{"compound": "the reaction Mo(N(CH3)2)4* → Mo(N(CH3)2)3* + N(CH3)2* on Mo(321) precovered with 5.4 Al per nm²", "system": "1.67 nm² cell", "method": "harmonic transition-state theory on rev-vdW-DF2", "remark": "this method missed its lab check on clean surfaces' barriers; may be too fast, as any rise to the separated fragments isn't counted", "log10 of the forward rate constant in s⁻¹ at 200 °C": 11.8, "log10 of the forward rate constant in s⁻¹ at 300 °C": 12.1, "log10 of the forward rate constant in s⁻¹ at 400 °C": 12.3, "log10 of the fraction of gas-phase collisions with the surface that lead to reaction at 300 °C": 0.0}
{"compound": "reaction Ru(CH3)Cp(CO)2* → Ru(CH3)Cp(CO)* + CO* on Ru(0001) precovered with 10.1 H per nm²", "system": "surface cell area 1.59 nm²", "method": "harmonic transition-state theory on RPBE//rev-vdW-DF2", "remark": "the search may have missed a lower arrangement of the layer; may be too fast, as any rise to the separated fragments isn't counted", "log10 of the forward rate constant in s⁻¹ at 200 °C": 11.9, "log10 of the forward rate constant in s⁻¹ at 300 °C": 12.2, "log10 of the forward rate constant in s⁻¹ at 400 °C": 12.3, "decadic logarithm of the reactive sticking coefficient at 300 °C in the absence of blocking by the layer": -7.3}
{"compound": "(CH3)2NNH2* dissociation into N(CH3)2* and NH2* on Rh(111) with 3.0 preadsorbed PF3 per nm²", "system": "surface cell area 1.01 nm²", "method": "harmonic transition-state theory on optB88-vdW//rev-vdW-DF2", "remark": "the same calculation in rev-vdW-DF2 missed its lab check on clean surfaces' barriers; the layer rearranges into a higher form than its reference, and a lower one may exist; may be too fast, as any rise to the separated fragments isn't counted", "log10 of the forward rate constant in s⁻¹ at 200 °C": 7.9, "log10 of the forward rate constant in s⁻¹ at 300 °C": 9.0, "log10 of the forward rate constant in s⁻¹ at 400 °C": 9.8}
{"compound": "IrO(cod)* → Ir(cod)* + O* over the Ir(100) slab", "system": "cod: 1,5-cyclooctadiene", "method": "harmonic transition-state theory on r2SCAN+rVV10//rev-vdW-DF2", "remark": "the same calculation in rev-vdW-DF2 missed its lab check on barriers", "log10 of the forward rate constant in s⁻¹ at 200 °C": 8.5, "log10 of the forward rate constant in s⁻¹ at 300 °C": 9.3, "log10 of the forward rate constant in s⁻¹ at 400 °C": 9.9, "log10 k_b (s⁻¹ per site, unit coverages) at 300 °C": 5.5}